Calculated properties

1. gas-phase dissociative electron attachment e⁻ + Ru(NH2)(hfac)(CO)2 → Ru(NH2)(CO)2⁻ + hfac, hfac: hexafluoroacetylacetonato: PBE0-D3(BJ)//ωB97X-D3(BJ) (remark: not checked against measurements) thermochemical onset at 0 K 1.62 eV